According to r2SCAN, Ca2RhAu (P4/mmm) has a distance between the nearest calcium and gold atoms of 3.03 angstrom and a distance between the nearest calcium and rhodium atoms of 3.03 angstrom.